When the aqueous cleavage of the Si-H bond of Si(SiH3)3-H (a cluster model of silicon) by water (6 further explicit waters, in pure water, direct path with no adduct) is calculated with LC-ωPBE-D3(BJ)/SMD//B3LYP-D4 (remark: this method missed its lab check), the Gibbs energy of the reactant complex relative to the separated reactants (25 °C) is 15.7 kJ/mol, the Gibbs energy of the transition state relative to the separated reactants (Si-O forms, Si-H breaks and 4 H transfers, 25 °C) is 138.5 kJ/mol and the Gibbs energy of the product complex relative to the separated reactants (25 °C) is -14.7 kJ/mol.
When a Hf atom (bonded to 4 O, and to Ru of the surface) of intact adsorbed Hf(OEt)4 on bare Ru(0001) (coverage 0.63 per nm²) is calculated with r2SCAN ΔSCF on r2SCAN+rVV10 geometries (remark: its lab check passed, but had no case like this; its calibration, in a metal, may not carry over; less sure for a transition metal in a compound), the core-level Hf 4f7/2 binding energy (from the Fermi level, calibrated to one measured line) is 15.23 eV.